First-principles data

With PET-MAD-S 1.6 (machine-learned potential), we obtain for Hf4ZrS8Te2 in C2/m (remark: doubtful: it includes the strain energy of another functional's geometry) a ΔH_f of -1.66 eV atom⁻¹.
Calculations on intermetallic IrSn2 in Fm-3m, no. 225 with HISS+SOC yield a density of electronic states g(E) within roughly 0.4 eV on either side of the Fermi level of 0.312 states/eV per atom.
With hybrid DFT (HSE06), we obtain for Lu_In (site 1 of 2) in bixbyite In2O3 (1 out of 16) (remark: doubtful: it includes the strain energy of another functional's geometry) an energy of substitution of -4.83 eV.
Calculations on a (001) slab of scandium aluminum nitride Sc6AlN7 in C2/m, no. 12 (film thickness 13.8 Å) with mBEEF yield an electron affinity χ of 2.98 eV.